First-principles data

In0.625Ga0.375As0.25P0.75/In0.6875Ga0.3125As0.6875P0.3125 interface, (001) orientation, at the in-plane lattice constant of InP; HSE06 + spin-orbit coupling; electron barrier from the first layer into the second -0.239 eV; hole barrier from the first layer into the second -0.109 eV; theoretical first layer's gap 1.140 eV; theoretical second layer's gap 0.792 eV
rhombohedral RbDyS2(11-20) covered by tetragonal TeO2(100); r2SCAN+rVV10; work of separation 0.84 J/m²; shortest distance across 2.14 Å; interface dipole 0.43 eV